Computed values

Crystal, Space group, Method, Magnetic moment [μB/atom]
SrAg2GeS4, I-42m, r²SCAN, 0.0